Computed values

We ran ωB97M-V//r2SCAN+rVV10 on the reaction O-Hf(C5H5)(NMe2)2* + H2O → O-Hf(C5H5)(NMe2)(OH)* + HNMe2 (co-reactant's ligand exchange; following O-H* + HfCp(NMe2)3 → O-Hf(C5H5)(NMe2)2* + HNMe2; the grafted Hf is bonded to one O and one OH of the surface) on hydroxylated hexagonal La2O3(0001) with a surface OH concentration of 10.0 × 10¹⁴ cm⁻² (1.20 nm² cell) (remark: not checked against measurements) and found that its adsorption energy before reaction (negative if bound) is -0.78 eV and its reaction energy (from the separated reactants to the adsorbed products, before desorption) is -0.64 eV.